Calculated properties

* In₆GaBi (P4/mmm): PBEsol mean density of states in a window of roughly ±0.4 eV centred on E_F 0.464 states/eV per atom
* TaIrSi (Pnma), Sb on the Si site (SbSi), 1 of 8 replaced: PBEsol mean density of states in a window of roughly ±0.4 eV centred on E_F 0.369 states/eV per atom
* Zr6CoGa2 (P-62m): PBEsol mean density of states in a window of roughly ±0.4 eV centred on E_F 1.058 states/eV per atom
* YPdZnGe₂ (I4̄m2): rev-vdW-DF2 mean density of states in a window of roughly ±0.4 eV centred on E_F 0.228 states/eV per atom
* Mg₂Sc₃Ag (P4/mmm): PBEsol mean density of states in a window of roughly ±0.4 eV centred on E_F 1.091 states/eV per atom
* Pt₂SSe₂Te (Cm), Sb on the Te site (SbTe) (site 2 of 2), 25% Sb substitution: HSE06+D3(BJ) mean density of states in a window of roughly ±0.4 eV centred on E_F 0.131 states/eV per atom
* V₃MnGa₂C₂ (P3m1), neutral Mn vacancy (Vac(Mn)), 32 atoms per supercell: r²SCAN+rVV10 mean density of states in a window of roughly ±0.4 eV centred on E_F 0.432 states/eV per atom, spin polarization near E_F -7.61 %, largest atomic spin magnetic moment 2.588 μB
* orthorhombic Cu2GeSe3 (Imm2), Si substituting for Se (next to 2 Cu and 2 Ge), 1 in 15: HSE06 mean density of states in a window of roughly ±0.4 eV centred on E_F 0.150 states/eV per atom
* MoPd4 (R-3m), neutral Pd vacancy (next to 12 Pd), 35-atom cell: SOGGA mean density of states in a window of roughly ±0.4 eV centred on E_F 1.181 states/eV per atom
* MoFeGa (P6̄2m), vanadium on the Mo site, 1 of 9 replaced: HSE06 mean density of states in a window of roughly ±0.4 eV centred on E_F 0.316 states/eV per atom
* SrRhGeSi₂ (I4mm), As on the Si site (AsSi), 1 of 10 replaced: PBEsol mean density of states in a window of roughly ±0.4 eV centred on E_F 0.344 states/eV per atom
* SrCuMnSe₃ (P2₁/m): EV93 mean density of states in a window of roughly ±0.4 eV centred on E_F 0.461 states/eV per atom, spin polarization near E_F 77.73 %, largest atomic spin magnetic moment 3.949 μB
* Zr₃Ta₂AlC₂ (P3m1): TM mean density of states in a window of roughly ±0.4 eV centred on E_F 0.636 states/eV per atom
* PtCu₃Al₄ (Im3̄m): MS-PBEl mean density of states in a window of roughly ±0.4 eV centred on E_F 0.221 states/eV per atom
* HfZr₃TiN₅ (I4mm): vdW-DF-cx mean density of states in a window of roughly ±0.4 eV centred on E_F 0.361 states/eV per atom
* Ti₂WRu₆Al₃ (P3̄m1), Hf on the Ti site (HfTi), 1 of 6 replaced: SCAN+rVV10 mean density of states in a window of roughly ±0.4 eV centred on E_F 0.488 states/eV per atom
* Ir2Cu3Al5 (C2/m), Zn substituting for Cu (10-fold site), 1 in 12: LDA mean density of states in a window of roughly ±0.4 eV centred on E_F 0.314 states/eV per atom
* Sc₂Ge (P4/nmm), Sn on the Ge site (SnGe), 1 of 8 replaced: SOGGA mean density of states in a window of roughly ±0.4 eV centred on E_F 0.921 states/eV per atom
* cubic Ti₂C, Y on the Ti site (YTi), 12.5% Y substitution: r2SCAN mean density of states in a window of roughly ±0.4 eV centred on E_F 0.572 states/eV per atom
* TaSi₄C₅ (P3m1), Bi on the Ta site (BiTa), 1 of 4 replaced: r²SCAN-L mean density of states in a window of roughly ±0.4 eV centred on E_F 0.174 states/eV per atom
* Al4Ti3C6 (R-3m): r²SCAN+rVV10 mean density of states in a window of roughly ±0.4 eV centred on E_F 0.153 states/eV per atom
* Mo₂NiAl₉ (P1), neutral N interstitial (Nᵢ), 36 atoms per supercell: optB88-vdW mean density of states in a window of roughly ±0.4 eV centred on E_F 0.388 states/eV per atom
* Y3RhIn3Ge2 (P-62m): HSE06 mean density of states in a window of roughly ±0.4 eV centred on E_F 0.263 states/eV per atom
* YTe₂ (P4/nmm): PBEsol (remark: doubtful) mean density of states in a window of roughly ±0.4 eV centred on E_F 0.165 states/eV per atom
* TiPd₆Ni (P4/mmm), neutral Ni vacancy (VNi), 32 atoms per supercell: r2SCAN mean density of states in a window of roughly ±0.4 eV centred on E_F 0.860 states/eV per atom, spin polarization near E_F -17.52 %, largest atomic spin magnetic moment 1.183 μB
* Sr5CaZn4Ga2 (P3m1): PBEsol mean density of states in a window of roughly ±0.4 eV centred on E_F 0.629 states/eV per atom, ΔE_mix vs. P3̄m1 Ca₃Zn₂Ga and P3̄m1 Sr₃Zn₂Ga 5.825 meV atom⁻¹
* TaNb₃As₂P₂ (C2): HSE06 mean density of states in a window of roughly ±0.4 eV centred on E_F 0.160 states/eV per atom
* AgCu₃Al₆ (P3m1), Pb on the Al site (PbAl) (site 2 of 6), 1 of 18 replaced: r2SCAN mean density of states in a window of roughly ±0.4 eV centred on E_F 0.276 states/eV per atom
* Ti2MoC2Si (P-6m2): r2SCAN mean density of states in a window of roughly ±0.4 eV centred on E_F 0.400 states/eV per atom
* Mg₅In₂Ga (C2/m), neutral Ga vacancy (VGa), 32 atoms per supercell: HSE06 mean density of states in a window of roughly ±0.4 eV centred on E_F 0.347 states/eV per atom
* Ta₃Ir₅ (Cmmm), neutral Ta vacancy (VTa) (next to 8 Ir and 4 Ta), 32 atoms per supercell: HISS mean density of states in a window of roughly ±0.4 eV centred on E_F 0.387 states/eV per atom
* A15 Mo₃Si, vanadium on the Si site, 1 of 8 replaced: LDA mean density of states in a window of roughly ±0.4 eV centred on E_F 0.592 states/eV per atom